Calculated properties

formula  space group  functional  calculated gap between filled and empty levels [eV]
PbCdSn2Te4  P2/m  SOGGA  0.000